crystal & space group & case & functional & remark & result \\
\hline
rhombohedral Sc4Ba3O9 & R-3m & Rb at the Ba position (RbBa) (9-fold site), 16.7% Rb & hybrid DFT (HSE06) & doubtful: the cell isn't fully relaxed & computed largest eigenvalue gap in the neighborhood of the Fermi level 4.584 eV; computed energy gap between occupied and unoccupied states 0.000 eV; net magnetic moment of the simulation cell (spin only) 0.500 μ_B; max. atomic spin moment m_s 0.204 μ_B \\
Y3NiSn5 & P-62m & (10-10) surface, 13.3 Å film & DFT (r2SCAN) & - & surface energy γ 0.52 J/m2 \\
rhombohedral Al3AgNi(11-20) surface & R3m & 5.7 Å film & DFT (LDA) & doubtful: it includes the strain energy of another functional's geometry & surface energy γ 1.36 J/m2 \\
orthorhombic PtMo12Si3 & Pmmm & neutral vacancy on the Mo sublattice (VMo) (site 5 of 5), 32-atom cell & DFT (r2SCAN) & - & N(E) within ~0.4 eV of E_F 0.583 states/eV per atom \\
Mo2GaC & R3m & Mn substituting for Mo (site 1 of 2), 12.5% Mn & DFT (PBEsol) & - & N(E) within ~0.4 eV of E_F 0.551 states/eV per atom; spin polarisation in the vicinity of the Fermi level 1.78 %; net magnetic moment of the simulation cell (spin only) 2.408 μ_B; max. atomic spin moment m_s 2.211 μ_B \\
Pb6STe4Se & Cm & - & DFT (r2SCAN) & doubtful & directionally averaged hole effective mass (harmonic mean) 0.150 m₀ \\
monoclinic ordered TiBr0.5Cl1.5I & Pm & - & rev-vdW-DF2 & - & mean separation ⟨d⟩ between bromine and its 2 closest neighbors 2.589 angstrom; mean separation ⟨d⟩ between chlorine and its 2 closest neighbors 2.405 angstrom \\
rhombohedral Ni4CuTi & R3m & - & DFT (PBEsol) & - & N(E) within ~0.4 eV of E_F 1.120 states/eV per atom; Hill-averaged shear modulus G_H 95.79 GPa; VRH Young's modulus 248.6 GPa; highest Γ-point phonon frequency of the simulation cell 457.1 cm⁻¹; E_mix (ref. TiCu5 and TiNi5, both F-43m) 2.851 meV per atom; polycrystalline Poisson's ratio ν (Hill average) 0.298 \\
monoclinic GaIn6N2As5 & Cm & Ti at the In position (TiIn) (site 2 of 6), 1 in 18 & BEEF-vdW & - & N(E) within ~0.4 eV of E_F 0.155 states/eV per atom; spin polarisation in the vicinity of the Fermi level 13.17 %; net magnetic moment of the simulation cell (spin only) 0.234 μ_B; max. atomic spin moment m_s 0.205 μ_B \\
tetragonal Cr4ZnMnS8 & I-4m2 & Sn at the Cr position (SnCr), 1 in 8 & DFT (r2SCAN) & doubtful: the moment doesn't fit the electron count, so bands are partly filled on this k-mesh & net magnetic moment of the simulation cell (spin only) 10.11 μ_B; max. atomic spin moment m_s 4.257 μ_B \\
AgInSn3 & C2/m & (001) surface, 5.8 Å film & DFT (r2SCAN) & - & surface energy γ 0.34 J/m2 \\
tetragonal GaNi6Ta & P4/mmm & - & HSE12s & doubtful: the average over energy may be far from the value at the Fermi level itself, and can even change the other way & N(E) within ~0.4 eV of E_F 0.167 states/eV per atom \\
1T-HfTe2 & P-3m1 & Sn substituting for Te, 1 in 18 & PET-OMat-S (machine-learned potential) & doubtful: it includes the strain energy of another functional's geometry & substitution energy E_sub 2.31 eV \\
tetragonal AuCuCs2Br6(1 0 0) surface & I4/mmm & 11.3 Å film & DFT (r2SCAN) & - & electron affinity (EA) 5.34 eV \\
monoclinic Ag7Pd5(1 0 0) surface & C2/m & 6.4 Å film & WC & - & work function Φ 4.90 eV \\
tetragonal Zn5ScMg4 & P4/mmm & - & DFT (PBEsol) & without LO-TO splitting & highest optical phonon frequency at Γ 244 cm⁻¹ \\